Pb3CdS2Se2(11-20) slab (#166), d_slab = 8.3 Å
functional: HSE
electron affinity: 3.13 eV